MS1 gives the (110) surface of Mg2V2O7 in C2/m (15.1 Å film) (remark: doubtful: it includes the strain energy of another functional's geometry) a specific surface energy of 0.57 J m-2.
MACE-MPA-0+D3(BJ) (machine-learned potential) predicts that a BaN3W(0 1 0) slab in C2/m (5.8 Å film) has a specific surface energy of 0.97 J m-2.
DFT (PBEsol) predicts that a Ba3CaSr3(0001) slab in P6_3/m (10.3 Å film) has a specific surface energy of 0.39 J m-2.
HSE06 hybrid DFT gives the (10-11) surface of Nb7Rh6 in R-3m (4.4 Å film) (remark: doubtful: it includes the strain energy of another functional's geometry) a specific surface energy of 2.64 J m-2.
EAM (force field) predicts that the (110) surface of Pt2NiAg in P4/mmm (7.7 Å film) has a specific surface energy of 2.02 J m-2.
HISS gives a CdHgS2(1 1 0) slab in I-42d (8.3 Å film) (remark: doubtful: it includes the strain energy of another functional's geometry) a specific surface energy of 0.33 J m-2.
r2SCAN+SOC predicts that a P2ScZr(11-20) slab in R-3m (9.2 Å film) (remark: doubtful: it includes the strain energy of another functional's geometry) has a specific surface energy of 1.63 J m-2.
HSE06 hybrid DFT gives a Mo5Nb2Ta(1 0 0) slab in I4/mmm (4.5 Å film) (remark: doubtful: it includes the strain energy of another functional's geometry) a specific surface energy of 3.02 J m-2.
DFT (PBEsol) gives a C5Nb2TaV2(1 1 0) slab in C2/m (11.6 Å film) a specific surface energy of 3.34 J m-2.
vdW-DF-cx gives a Co3NiRh2(11-20) slab in P3m1 (7.7 Å film) (remark: doubtful: it includes the strain energy of another functional's geometry) a specific surface energy of 3.06 J m-2.
SevenNet-0 (machine-learned potential) predicts that an Al3Cu3Ni(11-20) slab in R3m (4.0 Å film) has a specific surface energy of 1.37 J m-2.
r2SCAN meta-GGA predicts that a HgS2Zn(1 0 0) slab in Pna2_1 (10.2 Å film) has a specific surface energy of 0.33 J m-2.
r2SCAN meta-GGA predicts that an AuIn3Ti4(1 1 0) slab in P4/mmm (6.2 Å film) has a specific surface energy of 1.41 J m-2.
HISS predicts that a S2SeSn6Te3(0 1 0) slab in C2/m (19.3 Å film) (remark: doubtful: it includes the strain energy of another functional's geometry) has a specific surface energy of 0.18 J m-2.
HSE06 hybrid DFT predicts that a Ge2NiYZn(1 0 0) slab in I-4m2 (4.0 Å film) (remark: doubtful: it includes the strain energy of another functional's geometry) has a specific surface energy of 1.30 J m-2.
DFT (PBEsol) gives a GaLiPtZr(1 1 0) slab in F-43m (4.4 Å film) a specific surface energy of 1.71 J m-2.
HSE06 hybrid DFT predicts that an AsCuMg(10-10) slab in P6_3mc (17.7 Å film) (remark: doubtful: it includes the strain energy of another functional's geometry) has a specific surface energy of 1.08 J m-2.
r2SCAN meta-GGA predicts that an InO6ReSr2(0 1 0) slab in P2_1/c (11.5 Å film) has a specific surface energy of 1.32 J m-2.
r2SCAN meta-GGA predicts that a PdTe2Zr6(10-10) slab in P-62m (20.0 Å film) has a specific surface energy of 1.35 J m-2.
PET-OMAD-S (machine-learned potential) predicts that a Ge3SeSn2Te4(11-20) slab in R3m (6.5 Å film) (remark: doubtful: the cell's symmetry or starting geometry may have kept it from a lower structure) has a specific surface energy of 0.49 J m-2.
r2SCAN+SOC predicts that a GaGe2Ir(1 1 0) slab in Cmcm (10.7 Å film) has a specific surface energy of 1.23 J m-2.
DFT (PBEsol) gives a MnNiSn(1 1 0) slab in F-43m (6.1 Å film) a specific surface energy of 1.58 J m-2.
DFT (PBEsol) predicts that a Pb3S4SeSn2(1 0 0) slab in I4mm (6.2 Å film) has a specific surface energy of 0.49 J m-2.
PBEsol+D3(BJ) predicts that an Ag9Cu(1 0 1) slab in P4/mmm (8.5 Å film) (remark: doubtful: it includes the strain energy of another functional's geometry) has a specific surface energy of 1.96 J m-2.
DFT (PBEsol) gives a Pt2Sc3(10-10) slab in P-3m1 (15.7 Å film) a specific surface energy of 1.84 J m-2.
DFT (PBEsol) predicts that a BaGe6Ir4(0 0 1) slab in I-42m (4.5 Å film) has a specific surface energy of 1.35 J m-2.
HISS predicts that an Ag2Pd5(1 1 0) slab in C2/c (9.0 Å film) (remark: doubtful: it includes the strain energy of another functional's geometry) has a specific surface energy of 1.29 J m-2.
DFT-LDA gives the (110) surface of AuAg4 in I4/mmm (8.1 Å film) (remark: doubtful: it includes the strain energy of another functional's geometry) a specific surface energy of 1.53 J m-2.
DFT-LDA predicts that a ClCsF2(0 1 0) slab in Pnnm (7.6 Å film) (remark: doubtful: it includes the strain energy of another functional's geometry) has a specific surface energy of 0.11 J m-2.
DFT (PBEsol) gives a BaCaSr4(1 1 0) slab in P4/mmm (13.3 Å film) (remark: doubtful: this method may have relaxed the cell to another structure than the given one) a specific surface energy of 0.41 J m-2.
r2SCAN meta-GGA gives a MnTi2Zr(1 1 0) slab in P4/mmm (4.2 Å film) a specific surface energy of 1.88 J m-2.
AM05 gives an Al4Cr3(1 0 0) slab in I4/mmm (4.5 Å film) (remark: doubtful: it includes the strain energy of another functional's geometry) a specific surface energy of 2.42 J m-2.